Computed values

## Sn (I41/amd), white-tin-type structure, in tension along [001], other stresses relaxed
DFT-r2SCAN results
remark: past the first instability in r2SCAN
interatomic distance for the most elongated Sn–Sn neighbor pair under 20% tensile strain: 3.830 angstrom